Simulation summary

According to scalar-relativistic LDA, an isolated pair of neutral N and Hf atoms (lowest electronic state found, head-on collision, by centre-of-mass energy) (remark: not checked against measurements) has a distance of closest approach (at 300 eV) of 0.653 Å, a distance of closest approach (at 1000 eV) of 0.4546 Å and a distance of closest approach (at 3000 eV) of 0.3064 Å. At the scalar-relativistic Hartree-Fock level, an isolated pair of neutral Cr and Br atoms (lowest electronic state found, head-on collision, by centre-of-mass energy) (remark: not checked against measurements) shows a distance of closest approach (at 1 eV) of 1.862 Å, a distance of closest approach (at 3 eV) of 1.773 Å, a distance of closest approach (at 10 eV) of 1.581 Å, a distance of closest approach (at 30 eV) of 1.336 Å, a distance of closest approach (at 100 eV) of 1.044 Å and a distance of closest approach (at 300 eV) of 0.801 Å. At the scalar-relativistic MP2 level, an isolated pair of neutral F and Ta atoms (lowest electronic state found, head-on collision, by centre-of-mass energy) (remark: not checked against measurements) shows a distance of closest approach (at 300 eV) of 0.690 Å, a distance of closest approach (at 1000 eV) of 0.4915 Å and a distance of closest approach (at 3000 eV) of 0.3364 Å. According to scalar-relativistic MP2, an isolated pair of neutral Li and Zn atoms (lowest electronic state found, head-on collision, by centre-of-mass energy) (remark: not checked against measurements) has a distance of closest approach (at 1 eV) of 1.975 Å, a distance of closest approach (at 3 eV) of 1.604 Å, a distance of closest approach (at 10 eV) of 1.196 Å, a distance of closest approach (at 30 eV) of 0.890 Å, a distance of closest approach (at 100 eV) of 0.637 Å and a distance of closest approach (at 300 eV) of 0.4331 Å. At the scalar-relativistic PBE0 level, an isolated neutral Ag–Cd atom pair (lowest electronic state found, head-on collision, by centre-of-mass energy) (remark: not checked against measurements) shows a distance of closest approach (at 1000 eV) of 0.709 Å and a distance of closest approach (at 3000 eV) of 0.512 Å. According to scalar-relativistic CCSD(T), the Sn + Sn system (two neutral atoms in free space) (lowest electronic state found, head-on collision, by centre-of-mass energy) (remark: not checked against measurements) has a distance of closest approach (at 1 eV) of 2.061 Å, a distance of closest approach (at 3 eV) of 1.948 Å, a distance of closest approach (at 10 eV) of 1.745 Å, a distance of closest approach (at 30 eV) of 1.508 Å, a distance of closest approach (at 100 eV) of 1.234 Å and a distance of closest approach (at 300 eV) of 0.993 Å. At the scalar-relativistic LDA level, an isolated neutral Ga–Re atom pair (lowest electronic state found, head-on collision, by centre-of-mass energy) (remark: not checked against measurements; lacks spin-orbit coupling, which matters here) shows a distance of closest approach (at 1 eV) of 1.834 Å, a distance of closest approach (at 3 eV) of 1.749 Å, a distance of closest approach (at 10 eV) of 1.586 Å, a distance of closest approach (at 30 eV) of 1.374 Å and a distance of closest approach (at 100 eV) of 1.110 Å. According to scalar-relativistic LDA, an isolated pair of neutral Mg and Lu atoms (lowest electronic state found, head-on collision, by centre-of-mass energy) (remark: not checked against measurements) has a distance of closest approach (at 1 eV) of 2.315 Å, a distance of closest approach (at 3 eV) of 2.018 Å, a distance of closest approach (at 10 eV) of 1.634 Å, a distance of closest approach (at 30 eV) of 1.317 Å, a distance of closest approach (at 100 eV) of 1.007 Å and a distance of closest approach (at 300 eV) of 0.750 Å. According to scalar-relativistic CCSD(T), an isolated pair of neutral Cd and Pt atoms (lowest electronic state found, head-on collision, by centre-of-mass energy) (remark: not checked against measurements) has a distance of closest approach (at 300 eV) of 0.997 Å. According to scalar-relativistic ωB97M-V, an isolated pair of neutral Rb and W atoms (lowest electronic state found, head-on collision, by centre-of-mass energy) (remark: not checked against measurements; lacks spin-orbit coupling, which matters here) has a distance of closest approach (at 1 eV) of 2.257 Å, a distance of closest approach (at 3 eV) of 2.054 Å, a distance of closest approach (at 10 eV) of 1.766 Å, a distance of closest approach (at 30 eV) of 1.490 Å and a distance of closest approach (at 100 eV) of 1.191 Å. At the scalar-relativistic LDA level, an isolated neutral Ge–I atom pair (lowest electronic state found, head-on collision, by centre-of-mass energy) (remark: not checked against measurements) shows a distance of closest approach (at 1000 eV) of 0.659 Å and a distance of closest approach (at 3000 eV) of 0.4672 Å. At the scalar-relativistic MP2 level, an isolated neutral Al–Ti atom pair (lowest electronic state found, head-on collision, by centre-of-mass energy) (remark: not checked against measurements; less sure, as one determinant describes the pair poorly) shows a distance of closest approach (at 30 eV) of 1.190 Å. At the scalar-relativistic ωB97M-V level, an isolated neutral B–Ne atom pair (lowest electronic state found, head-on collision, by centre-of-mass energy) (remark: not checked against measurements) shows a distance of closest approach (at 1 eV) of 1.727 Å, a distance of closest approach (at 3 eV) of 1.336 Å, a distance of closest approach (at 10 eV) of 1.005 Å, a distance of closest approach (at 30 eV) of 0.786 Å, a distance of closest approach (at 100 eV) of 0.578 Å and a distance of closest approach (at 300 eV) of 0.4006 Å. According to scalar-relativistic ωB97M-V, an isolated neutral Li–Ba atom pair (lowest electronic state found, head-on collision, by centre-of-mass energy) (remark: not checked against measurements) has a distance of closest approach (at 1000 eV) of 0.3454 Å and a distance of closest approach (at 3000 eV) of 0.2105 Å. According to scalar-relativistic ωB97M-V, an isolated pair of neutral Kr and Rb atoms (lowest electronic state found, head-on collision, by centre-of-mass energy) (remark: not checked against measurements) has a distance of closest approach (at 1 eV) of 2.641 Å, a distance of closest approach (at 3 eV) of 2.310 Å, a distance of closest approach (at 10 eV) of 1.933 Å, a distance of closest approach (at 30 eV) of 1.575 Å, a distance of closest approach (at 100 eV) of 1.186 Å and a distance of closest approach (at 300 eV) of 0.885 Å. According to scalar-relativistic r2SCAN, an isolated neutral C–Mo atom pair (lowest electronic state found, head-on collision, by centre-of-mass energy) (remark: not checked against measurements) has a distance of closest approach (at 1000 eV) of 0.4003 Å and a distance of closest approach (at 3000 eV) of 0.2562 Å. According to scalar-relativistic CCSD(T), an isolated pair of neutral K and Rh atoms (lowest electronic state found, head-on collision, by centre-of-mass energy) (remark: not checked against measurements) has a distance of closest approach (at 1 eV) of 1.828 Å, a distance of closest approach (at 3 eV) of 1.695 Å, a distance of closest approach (at 10 eV) of 1.502 Å, a distance of closest approach (at 30 eV) of 1.285 Å, a distance of closest approach (at 100 eV) of 1.024 Å and a distance of closest approach (at 300 eV) of 0.804 Å. At the scalar-relativistic CCSD(T) level, an isolated neutral Re–Pt atom pair (lowest electronic state found, head-on collision, by centre-of-mass energy) (remark: not checked against measurements; lacks spin-orbit coupling, which matters here) shows a distance of closest approach (at 1 eV) of 1.877 Å, a distance of closest approach (at 3 eV) of 1.811 Å, a distance of closest approach (at 10 eV) of 1.658 Å, a distance of closest approach (at 30 eV) of 1.466 Å, a distance of closest approach (at 100 eV) of 1.229 Å and a distance of closest approach (at 300 eV) of 1.004 Å. According to scalar-relativistic Hartree-Fock, an isolated pair of neutral Al and Nb atoms (lowest electronic state found, head-on collision, by centre-of-mass energy) (remark: not checked against measurements) has a distance of closest approach (at 1000 eV) of 0.511 Å and a distance of closest approach (at 3000 eV) of 0.3371 Å. At the scalar-relativistic ωB97M-V level, an isolated neutral O–Lu atom pair (lowest electronic state found, head-on collision, by centre-of-mass energy) (remark: not checked against measurements) shows a distance of closest approach (at 1 eV) of 1.350 Å, a distance of closest approach (at 3 eV) of 1.312 Å, a distance of closest approach (at 10 eV) of 1.215 Å, a distance of closest approach (at 30 eV) of 1.061 Å, a distance of closest approach (at 100 eV) of 0.858 Å and a distance of closest approach (at 300 eV) of 0.670 Å. At the scalar-relativistic MP2 level, an isolated neutral S–Cl atom pair (lowest electronic state found, head-on collision, by centre-of-mass energy) (remark: not checked against measurements) shows a distance of closest approach (at 1000 eV) of 0.434 Å and a distance of closest approach (at 3000 eV) of 0.2704 Å. According to scalar-relativistic r2SCAN, an isolated neutral Sc–Mn atom pair (lowest electronic state found, head-on collision, by centre-of-mass energy) (remark: not checked against measurements) has a distance of closest approach (at 1000 eV) of 0.4994 Å and a distance of closest approach (at 3000 eV) of 0.3338 Å. At the scalar-relativistic ωB97M-V level, an isolated pair of neutral Fe and Ag atoms (lowest electronic state found, head-on collision, by centre-of-mass energy) (remark: not checked against measurements) shows a distance of closest approach (at 1 eV) of 1.968 Å, a distance of closest approach (at 3 eV) of 1.826 Å, a distance of closest approach (at 10 eV) of 1.591 Å, a distance of closest approach (at 30 eV) of 1.342 Å, a distance of closest approach (at 100 eV) of 1.059 Å and a distance of closest approach (at 300 eV) of 0.821 Å. At the scalar-relativistic CCSD(T) level, an isolated neutral Xe–Bi atom pair (lowest electronic state found, head-on collision, by centre-of-mass energy) (remark: not checked against measurements; lacks spin-orbit coupling, which matters here) shows a distance of closest approach (at 1 eV) of 2.979 Å, a distance of closest approach (at 3 eV) of 2.468 Å, a distance of closest approach (at 10 eV) of 2.050 Å, a distance of closest approach (at 30 eV) of 1.712 Å and a distance of closest approach (at 100 eV) of 1.358 Å.